When the (0001) surface of CaZrTeO6 in P-31c (ending in half a plane of Ca over 3 O) is calculated with r2SCAN, the occupied surface-state energy referenced to the valence band top is 0.20 eV and the directionally averaged tensile surface stress is -1.1 N/m.
We ran r2SCAN+rVV10 on a (011) slab of orthorhombic IOF3 in No. 19 (top layer F, then F and F, from the bulk band edges) and found that its electron affinity is 4.43 eV.
We ran r2SCAN on neutral v_P in enargite-type Cu3PSe4 (μ_P at the P-rich limit) and found that its energy of formation is 1.90 eV.
We ran r2SCAN with HSE06 band edges on O_Cl in monoclinic Tm4O4(BO3)Cl in No. 14 (remark: 4f levels left out) and found that its double donor level (+/2+) above Ev is 0.52 eV, its double donor level (+/2+) below Ec is 6.02 eV, its donor level (0/+) above Ev is 1.74 eV, its donor level (0/+) below Ec is 4.79 eV, its acceptor level (-/0) above Ev is 1.76 eV and its acceptor level (-/0) below Ec is 4.77 eV.
When F_O in double perovskite Ba2YSbO6 (in the growth regime where the defect forms most readily) is calculated with r2SCAN with HSE06 band edges, the E_form (EF at midgap) is 0.87 eV.
When a (110) slab of tetragonal AgMg2InSe4 (silver magnesium indium selenide) in No. 121 (top layer Mg2Se2, then AgInSe2, from the bulk band edges) is calculated with r2SCAN+rVV10, the electron affinity is 4.41 eV.
We ran r2SCAN+rVV10 with HSE06 band edges on O_Sb in tetragonal Ga4SnSb2Se in No. 121 and found that its transition level (-/+) above Ev is 0.15 eV and its transition level (-/+) below Ec is 0.52 eV.
We ran HSE06 on F on Se's site in Cd5SeS4 in R3m and found that its donor level (0/+) above Ev is 1.69 eV and its donor level (0/+) below Ec is 0.03 eV.